Task: estimate the PET-OMat-S (machine-learned potential) result for Ga₄AlInN₆ [No. 65] (ε_[001] = -1.6%, uniaxial).
Answer: average volume per atom 10 A^3/atom